{"compound": "4H-SiC:Be (P63mc, 1.56% of Si sites, [Be] = 7.6×10²⁰ cm⁻³)", "system": "ordered neutral h-site dopants, 4 C neighbors, undoped-host lattice (r2SCAN), site sym. 3m, w/o SOC", "method": "LAK on r2SCAN geometries", "remark": "not checked against measurements; another form is close in energy, and other methods may prefer it; its carriers are neither clearly free nor bound; the valence band edge is ill-defined", "ΔE on doping, lowest split VBM level (minority spin) [eV]": -0.161, "spectral weight of the lowest sublevel of the split VB edge for minority spin [%]": 51, "energy of the second-lowest minority-spin VBM-derived level relative to the undoped VBM [eV]": 0.361, "minority-spin spectral weight of the second-lowest level of the split valence band edge [%]": 48}
{"compound": "orthorhombic perovskite lead zirconate", "space_group": "Pbam, No. 55", "system": "Er dopant on a Pb site, Wyckoff position 4h, coordinated by 8 O at 2.73 Å on average", "method": "HSE", "remark": "the carriers may be the host's own; this method missed its lab check", "highest stable charge q [e]": 1}